{"compound": "Nb₂W₃ (112)", "space_group": "I4/mmm, #139", "method": "r2SCAN", "work function [eV]": 4.19}
{"compound": "Li2PdSb", "space_group": "F-43m", "system": "(111) surface", "method": "r2SCAN+rVV10", "surface energy [J/m2]": 0.75}
{"compound": "CaRhAu", "space_group": "Imma, #74", "method": "r2SCAN", "volume [Å³/atom]": 19.2}
{"compound": "Ga₃O₃N", "space_group": "R-3m, #166", "method": "r2SCAN+rVV10", "magnetic moment [μB/atom]": 0.00}